Simulation summary

compound & case & theory & remark & result \\
\hline
(111)-oriented silicon in which every top surface atom carries one H atom & etch step (*Si)SiI3 → *SiI + SiI2(g) (SiI2 leaving), A_cell = 1.15 nm² & r2SCAN+rVV10 & - & change in the slab's outward dipole per simulation cell on going from the unreacted surface to the saddle point -0.17 e Å; charge q on the reacting I at the TS geometry by Hirshfeld partitioning 0.08 e; change in supercell dipole along the outward surface normal, from the pre-reaction surface to the post-reaction surface free of gaseous products 0.03 e Å \\
(111)-oriented germanium in which every top surface atom carries one H atom & etch step (*Ge)3GeH + H2(g) → (*Ge)2GeH2 + *GeH (H2 breaking the Ge-Ge back bond), A_cell = 1.25 nm² & r2SCAN+rVV10 & - & change in the slab's outward dipole per simulation cell on going from the unreacted surface to the saddle point 0.07 e Å; dipole change Δμ per cell along the outward surface normal (adsorbed-product state minus starting surface) -0.02 e Å \\
α-cristobalite SiO2(101) with 4.9 single silanols per nm² & etch step (*O)2Si(OH)2 + H2O(g) → (*O)Si(OH)3 + *OH (H2O breaking the Si-O back bond; once the site has reacted with 1 H2O), 1.63 nm² cell & r2SCAN+rVV10 & - & dipole change Δμ per cell along the outward surface normal (adsorbed-product state minus starting surface) 0.38 e Å \\
amorphous Si3N4 surface terminated with 4.3 NH2 and 4.3 NH per nm² & etch step (*N)3Si(NH2) + HF(g) → (*N)2SiF(NH2) + *NH (HF breaking the Si-N back bond, with a neighbouring group of the surface as the proton's relay), at the Si atom initially coordinated to four N atoms at 1.73, 1.73, 1.79 and 1.79 Å, breaking the 1.79 Å bond, 1.16 nm² supercell & r2SCAN+rVV10 & its edge-sharing tetrahedra may be unusually reactive; one patch of a glass that a learned potential made; one site of one small amorphous model; the surface is metastable, as it has a lower form & dipole change Δμ per cell along the outward surface normal (adsorbed-product state minus starting surface) 0.00 e Å \\